With r²SCAN, we obtain for CaTi2O5 (Pmmn, no. 59) (remark: without LO-TO splitting) a top zone-centre optical mode of 883 cm^-1.
Calculations on FeScF6 (R-3, no. 148) with r2SCAN+U yield a F_vib including zero-point energy at 50 K of 53 meV per atom, a F_vib including zero-point energy at 100 K of 51 meV per atom, a F_vib including zero-point energy at 200 K of 40 meV per atom, a F_vib including zero-point energy at 298 K of 20 meV per atom, a F_vib including zero-point energy at 600 K of -81 meV per atom and a F_vib including zero-point energy at 1000 K of -271 meV per atom.
Calculations on MgIn4SnS8 (R3m) with r²SCAN yield a root-mean-square displacement of Mg along one axis at 298 K of 0.112 Å, a root-mean-square displacement of In along one axis at 298 K of 0.115 Å, a root-mean-square displacement of Sn along one axis at 298 K of 0.124 Å and a root-mean-square displacement of S along one axis at 298 K of 0.112 Å.
With r2SCAN+U and HSE06, we obtain for CrH2P3O10 (P21/c) a band center of the strongest IR absorption of 3338 cm^-1, an absolute infrared intensity of the most intense band of 2078 km/mol, a total IR intensity of 15072 km/mol and a highest polar LO phonon frequency of 3496 cm^-1.
With r2SCAN+U, we obtain for Ag3MnF8 (R-3, no. 148) an atomic volume of 13.5 Å^3/atom.
Calculations on ScRhF6 (R-3, no. 148) with r²SCAN yield a cv at 298 K of 0.620 J/(g K).
Calculations on electron carriers in BaCaMgAsP (Cmc21, no. 36) with HSE06+SOC yield a Seebeck coefficient at 300 K and a carrier concentration of 1e+18 cm⁻³ of -393 μV K⁻¹, a Seebeck coefficient at 300 K and a carrier concentration of 1e+19 cm⁻³ of -203 μV K⁻¹, a Seebeck coefficient at 300 K and a carrier concentration of 1e+20 cm⁻³ of -65 μV K⁻¹ and a Seebeck coefficient at 300 K and a carrier concentration of 1e+21 cm⁻³ of -29 μV K⁻¹.
With HSE06, we obtain for holes in NaNdSe2 (R-3m) a maximum S²σ/τ at 300 K of 15 ×10¹⁰ W/(m K² s), a maximum S²σ/τ at 600 K of 39 ×10¹⁰ W/(m K² s) and a maximum S²σ/τ at 900 K of 63 ×10¹⁰ W/(m K² s).